We ran LAK on r2SCAN geometries on an In atom (bonded to 6 O; 2.34 Å from the defect) at interstitial H (charge +1; as a hydroxyl; nearest metals In at 2.3 Å, Zn at 2.5 Å, In at 2.6 Å, In at 2.6 Å and In at 2.9 Å) in amorphous In-Zn-O with In:Zn = 1:1 (remark: such values missed their lab check, which had only other elements; a learned potential made the glass) and found that its ¹¹⁵In quadrupolar coupling constant C_Q is -105 MHz.
When an In atom (bonded to 5 O; to 6 O without the defect; 2.25 Å from the defect) at an O vacancy (charge +2; the missing O was bonded to 3 In; nearest metals In at 2.0 Å, In at 2.3 Å, In at 2.7 Å, In at 3.2 Å and In at 3.3 Å) in amorphous In-Zn-O with In:Zn = 5:1 is calculated with DFT-r2SCAN (remark: such values missed their lab check, which had only other elements; a learned potential made the glass), the ¹¹⁵In quadrupolar coupling constant C_Q is -139 MHz and the EFG tensor asymmetry is 0.81.
When an In atom (bonded to 6 O at 2.05 to 2.44 Å) in amorphous In-Ga-O with In:Ga = 2:1 (undefected host, quenched structure no. 2) is calculated with HSE06 on r2SCAN geometries (remark: such values missed their lab check, which had only other elements; a learned potential made the glass), the ¹¹⁵In quadrupolar coupling constant C_Q is -228 MHz.
When an In atom (bonded to 6 O; 3.39 Å from the defect) at an O vacancy (charge +2; the missing O was bonded to 2 In and 2 Ga; nearest metals Ga at 2.3 Å, In at 2.3 Å, Ga at 2.6 Å, In at 2.6 Å and In at 3.4 Å) in amorphous phase of In-Ga-Zn-O with 4:2:3 cation stoichiometry is calculated with LAK on r2SCAN geometries (remark: such values missed their lab check, which had only other elements; a learned potential made the glass), the ¹¹⁵In quadrupolar coupling constant C_Q is 229 MHz.
When an In atom (bonded to 6 O; to 5 O without the defect; 2.93 Å from the defect) at an O vacancy (charge +2; the missing O was bonded to 2 In and 2 Zn; nearest metals Zn at 1.8 Å, In at 2.3 Å, Zn at 2.9 Å, In at 2.9 Å and Zn at 3.2 Å) in amorphous phase of In-Ga-Zn-O with 2:1:2 cation stoichiometry is calculated with DFT-r2SCAN (remark: such values missed their lab check, which had only other elements; a learned potential made the glass), the ¹¹⁵In quadrupolar coupling constant C_Q is 231 MHz and the EFG tensor asymmetry is 0.22.
When an In atom (bonded to 5 O; 3.75 Å from the defect) at interstitial H (charge -1; as H on metal; nearest metals Ga at 1.7 Å, Ga at 1.7 Å, Ga at 2.8 Å, Ga at 3.1 Å and Zn at 3.3 Å) in amorphous In-Ga-Zn oxide (In:Ga:Zn = 2:1:1) is calculated with LAK on r2SCAN geometries (remark: such values missed their lab check, which had only other elements; a learned potential made the glass; usually not the lowest form at this charge; the sign means little, as η is near 1), the ¹¹⁵In quadrupolar coupling constant C_Q is -157 MHz.
When an In atom (bonded to 6 O; to 5 O without the defect; 2.79 Å from the defect) at interstitial H (charge -1; as a hydroxyl; nearest metals Zn at 2.4 Å, Ga at 2.5 Å, In at 2.5 Å, In at 2.8 Å and Ga at 3.2 Å) in amorphous InGaZnO4 of low density (5.53 g/cm³) is calculated with LAK on r2SCAN geometries (remark: such values missed their lab check, which had only other elements; a learned potential made the glass; metals trap two of the electrons, and in HSE06 such forms are almost never as stable as charge +1; includes a lasting rearrangement of the glass), the ¹¹⁵In quadrupolar coupling constant C_Q is -278 MHz.
When an In atom (bonded to 6 O at 2.13 to 2.24 Å) in amorphous phase of In-Ga-Zn-O with 3:1:2 cation stoichiometry (undefected host, quenched structure no. 2) is calculated with LAK on r2SCAN geometries (remark: such values missed their lab check, which had only other elements; a learned potential made the glass), the ¹¹⁵In quadrupolar coupling constant C_Q is 60 MHz.
When an In atom (bonded to 6 O; 2.49 Å from the defect) at interstitial H (charge +1; as a hydroxyl; nearest metals Ga at 2.4 Å, In at 2.5 Å, Zn at 2.8 Å, Ga at 2.9 Å and In at 3.4 Å) in amorphous phase of In-Ga-Zn-O with 2:2:1 cation stoichiometry is calculated with DFT-r2SCAN (remark: such values missed their lab check, which had only other elements; a learned potential made the glass), the ¹¹⁵In quadrupolar coupling constant C_Q is 300 MHz and the EFG tensor asymmetry is 0.74.
We ran LAK on r2SCAN geometries on an In atom (neighbours O at 2.10, 2.11, 2.15, 2.27 and 2.34 Å; H at 1.89 Å; nearest metal Zn at 2.93 Å; 1.89 Å from the defect) at interstitial H (charge -1; as H on metal; nearest metals In at 1.9 Å, In at 1.9 Å, In at 2.4 Å, Zn at 2.7 Å and In at 3.0 Å) in amorphous phase of In-Ga-Zn-O with 10:1:1 cation stoichiometry (remark: such values missed their lab check, which had only other elements; a learned potential made the glass; usually not the lowest form at this charge) and found that its ¹¹⁵In quadrupolar coupling constant C_Q is 267 MHz and its EFG tensor asymmetry is 0.33.
When an In atom (bonded to 5 O; 2.70 Å from the defect) at interstitial H (charge +1; as a hydroxyl; nearest metals Zn at 2.7 Å, In at 2.7 Å, In at 2.9 Å, Zn at 3.0 Å and In at 3.2 Å) in amorphous In-Zn-O with In:Zn = 2:1 is calculated with HSE06 on r2SCAN geometries (remark: such values missed their lab check, which had only other elements; a learned potential made the glass; the sign means little, as η is near 1), the ¹¹⁵In quadrupolar coupling constant C_Q is -225 MHz.
We ran HSE06 on r2SCAN geometries on an In atom (bonded to 5 O at 2.09 to 2.24 Å) in amorphous phase of In-Ga-Zn-O with 4:1:1 cation stoichiometry (undefected host, quenched structure no. 4) (remark: such values missed their lab check, which had only other elements; a learned potential made the glass) and found that its ¹¹⁵In quadrupolar coupling constant C_Q is 192 MHz.